Task: estimate the GW (G0W0 from PBE) result for Al4PSbAs2 in I-4.
Answer: theoretical energy gap 1.68 eV

Task: estimate the DFT (PBE) result for ScInN2 in C2/m (remark: doubtful: it includes the strain energy of another functional's geometry).
Answer: energy relative to the ordered Cm structure -6.698 meV atom⁻¹